Computed values

formula	symmetry	theory	remark	magnetic moment [μ_B/atom]
Y2BeO4	Pnma	HSE	-	0.00
RuPt8Ga7Sn8	F-43m	GGA-PBEsol	-	0.00
BaPdBi	Pnma	GGA-PBEsol	-	0.00
RhSn8Ge15O48	P1	r²SCAN	the magnetic order is undecided	0.01
BeCdGe2P4	I-4	r²SCAN	-	0.00
BiGaTe2	R3m	r2SCAN+rVV10	-	0.00
NbIn31Sn16S16	P2	r2SCAN+rVV10	the magnetic order is undecided	0.03
NdSc3Zr4O14	R-3m	r²SCAN	4f moments left out	0.00
Ca3PbS4	Pmmm	r2SCAN+rVV10	-	0.00
Ta4Pd3Te16	C2/m	r2SCAN+rVV10	-	0.00
NaAlSeS	I212121	r²SCAN	-	0.00
lithium yttrium double tungstate	P2/c	r²SCAN	-	0.00